First-principles data

Calculations on one Cl atom replacing one O atom in a-Ga₂O₃ (at an O site originally bonded to Ga at 1.81 Å, Ga at 1.89 Å, Ga at 1.90 Å) with r2SCAN meta-GGA (remark: a learned potential made the glass; not checked against measurements; one site in one model; includes a lasting rearrangement of the glass) yield a reaction energy for filling the oxygen vacancy with ½Cl₂ (charge state 0 → +1, Fermi level at the CBM, negative if favorable) of -0.83 eV. With r2SCAN meta-GGA, we obtain for diffusion of the pair of substitutional Ti and a vacancy on Si sites along the coincidence interface of tetragonal MoSi2(110) with Ti-terminated TiN(111) (matched at 4:9 surface cells, rotated by 0.1°, TiN strained by 0.9% and 0.6%) (remark: this method missed its lab check; an idealized interface) a point-defect segregation energy from bulk MoSi₂ (negative if exothermic) of -0.85 eV. With r2SCAN+rVV10, we obtain for a shorted capacitor of polar (Pca21) Hf0.5Zr0.5O2 (001) on Ti-ended TiN(111) and under Al(111) (8 cation planes thick, ordered alloy, rock-salt TiN and fcc Al strained to fit the film, abrupt single-domain model, polarization counted from cubic fluorite, polarized away from the top interface) (remark: not checked against measurements; the top electrode is strained by up to 6.9%; an electrode reconstructed; the film became distorted at an interface) a zero-field OOP polarization of the mid-film geometry (ref. cubic fluorite) of 46.0 μC/cm2, a mid-film electric displacement of 43.6 μC/cm2 and an out-of-plane strain at the film center relative to bulk with the same in-plane lattice parameters of 0.3 %. Calculations on the (Al_Hf–V_O) defect complex in monoclinic hafnium oxide (on the O site with 3 Hf neighbours at a mean 2.08 Å, net spin 1 μB at charge +2 and 0 μB at charge +1, in a metastable form at charge +1) with DD-r2SCAN (remark: from an extrapolated curve; such barriers missed their lab check, and real ones can be far lower) yield a Marcus activation energy for electron capture by the defect in charge state +2 of 2.37 eV. Calculations on the (S_As–V_As) defect complex in ZB gallium arsenide (net spin 0 μB at charge 0 and 1 μB at charge -1) with DD-r2SCAN (remark: the same atoms are lower as another defect; it has rearranged away from the named sites) yield an E(0/-) - E_VBM of 0.67 eV and an E_CBM - E(0/-) of 0.68 eV. Calculations on Si on Al's site next to Si on Al's site in wurtzite AlN in P63mc (charge 0, atom: Si with 3 N at 1.79 to 1.80 Å and 2 Al at 2.40 to 2.41 Å, part of the defect) with r2SCAN ΔSCF (remark: such values missed their lab check; the frozen core may make Si's shifts 10 to 20% too large) yield a Si 2p XPS chemical shift vs. Si on the Al site (q = +1) of -2.47 eV, an initial-state contribution to the Si 2p core-level shift relative to substitutional Si on the Al site in charge state +1 of -2.13 eV and a core-hole screening contribution to the Si 2p binding-energy shift with respect to substitutional Si_Al with charge +1 of -0.34 eV. Calculations on Nb dopant at an Zr lattice site, cation-plane coherent TB on (111), in cubic zirconium nitride in Fm3̄m, no. 225 with PBEsol on r2SCAN geometries (remark: not checked against measurements; the reference site may not be converged) yield a segregation energy at the site closest to the fault plane (negative = bound) of -0.081 eV. Calculations on layered hexagonal AlN alloyed with Mg and Hf (8.33% and 8.33% of the cation sublattice, respectively), flat layers imposed (clamped to the wurtzite phase's (0001) plane at -1% biaxial strain, one quasi-random Al40Mg4Hf4N48 cell) with HSE06 on r2SCAN+rVV10 geometries (remark: this method missed its lab check) yield a theoretical band-gap energy (counting any defect levels) of 3.1 eV. Calculations on the Pd_In defect in bixbyite indium oxide in Ia3̄, no. 206 (on the In site with 6 O neighbours at a mean 2.18 Å, net spin 0 μB at charge +1 and 1 μB at charge 0) with HISS (remark: the host also self-traps holes; such values missed their lab check) yield a FWHM at 0 K of the luminescence from hole capture by a centre of charge 0 of 0.56 eV. Calculations on hydrogen interstitial (H_i) in amorphous In-La oxide with In:La = 5:1 (charge -1, as a hydroxyl whose O is bonded to In at 2.15 Å, La at 2.59 Å, La at 2.66 Å, with the next O 2.94 Å from H) with r2SCAN meta-GGA (remark: a learned potential made the glass; this method's wavenumbers just missed their lab check) yield an O-H stretching frequency in the harmonic approximation of 3746 cm⁻¹, an oxygen–hydrogen bond length of 0.963 angstrom and a net charge on H by Bader partitioning of 0.54 e. With rev-vdW-DF2, we obtain for cyclo[CCH₂CH₂CHCHCH₂CH₂CH]_ad + O_ad → cyclo[CCH₂CH₂CHCHCH₂CHCH]_ad + OH_ad on the (100) surface of Rh (remark: this method missed its lab check) an activation energy Ea (reference: reactants adsorbed separately) of 1.01 eV. Calculations on the reaction Ru(cyclo[C(CH2CH2)CHCHCHCH])(dmpd)* → Ru(dmpd)* + cyclo[C(CH2CH2)CHCHCHCH]* on Ru(10-11) (dmpd: 2,4-dimethylpentadienyl) with harmonic transition-state theory on RPBE//rev-vdW-DF2 (remark: an adsorbate's ring lies on the surface, and has nearly left its metal) yield a log10 of the forward rate constant in s⁻¹ at 200 °C of 9.8, a log10 of the forward rate constant in s⁻¹ at 300 °C of 10.3 and a log10 of the forward rate constant in s⁻¹ at 400 °C of 10.7. With HSE06//r2SCAN+rVV10, we obtain for initially bare α-Al2O3(0001), after replacing 5.1 O per nm² by S (1.37 nm² cell) (remark: a rebuilt layer, which a real surface needn't reach) a highest occupied state of the slab's upper half relative to the vacuum level of -6.86 eV and a LUMO level of the upper half of the slab relative to vacuum of -3.48 eV. Calculations on zb AlN with 2.08% anion substitution by As (stress-free, Al48N47As cell) with r2SCAN+rVV10 yield a unit-cell volume per cation site of 21.17 Å^3. Calculations on the reaction Zr-O + H2S → Zr-SH + H-O of one molecule with one Zr-O bond in ZrO₂ (amorphous) (at the bond with the lowest transition state found) with r2SCAN+rVV10 (remark: barely checked against measurements; a learned potential made the glass; probably about 0.2 eV too low, to judge by coupled cluster on molecules; the search is unsure in glasses with a metal; the molecule may have easier ways to react; the attacked bond doesn't fully break; includes the molecule's move from another atom, where it may react more easily) yield an E_act with respect to the molecule's most favorable state next to the bond of 0.18 eV. With r2SCAN-D4//ωB97X-D3(BJ), we obtain for the gas-phase protolysis Ta((CH3)3CN)(N(CH3)2)3 + (CH3)2NNH2 → Ta(CH3N(CH3)NH)((CH3)3CN)(N(CH3)2)2 + HN(CH3)2 (remark: the same calculation in ωB97M-V missed its lab check on transition metals' reaction enthalpies) a molar reaction enthalpy ΔrH at T = 298 K of -33.1 kJ mol⁻¹.